Computed values

Within r²SCAN, SrOsO3 (space group Pnma) is found to have a 44 component of the elastic stiffness tensor in Voigt notation of 62.6 GPa, a 55 component of the elastic stiffness tensor in Voigt notation of 106 GPa and a 66 component of the elastic stiffness tensor in Voigt notation of 63.8 GPa.

Ca<sub>3</sub>ZnGe<sub>5</sub>O<sub>14</sub> (space group #150) was studied in r²SCAN, where its 11 component of the elastic stiffness tensor in Voigt notation equals 136 GPa, its 12 component of the elastic stiffness tensor in Voigt notation equals 79.1 GPa, its 13 component of the elastic stiffness tensor in Voigt notation equals 75.5 GPa, its 33 component of the elastic stiffness tensor in Voigt notation equals 220 GPa, its 44 component of the elastic stiffness tensor in Voigt notation equals 38.8 GPa and its 14 component of the elastic stiffness tensor in Voigt notation equals 7.1 GPa.

YMo<sub>2</sub>Si<sub>2</sub>C (space group #123) was studied in r²SCAN, where its 11 component of the elastic stiffness tensor in Voigt notation equals 411 GPa, its 12 component of the elastic stiffness tensor in Voigt notation equals 86.4 GPa, its 13 component of the elastic stiffness tensor in Voigt notation equals 98.0 GPa, its 33 component of the elastic stiffness tensor in Voigt notation equals 299 GPa, its 44 component of the elastic stiffness tensor in Voigt notation equals 71.5 GPa and its 66 component of the elastic stiffness tensor in Voigt notation equals 56.2 GPa.

Ca<sub>4</sub>Au<sub>3</sub>Ge (space group #25) was studied in r²SCAN, where its 11 component of the elastic stiffness tensor in Voigt notation equals 60.6 GPa, its 12 component of the elastic stiffness tensor in Voigt notation equals 44.1 GPa, its 13 component of the elastic stiffness tensor in Voigt notation equals 35.6 GPa, its 22 component of the elastic stiffness tensor in Voigt notation equals 87.6 GPa, its 23 component of the elastic stiffness tensor in Voigt notation equals 38.1 GPa and its 33 component of the elastic stiffness tensor in Voigt notation equals 91.3 GPa.